SevenNet-0+D3(BJ) (machine-learned potential) gives CdMnTe2 (cadmium manganese telluride) [R3m] (-2.25% uniaxial strain along [11-20], other dimensions held) (remark: not the ground state) an elastic strain energy of 2.498 meV/atom and a uniaxial tensile stress (negative in compression) of -1.164 GPa.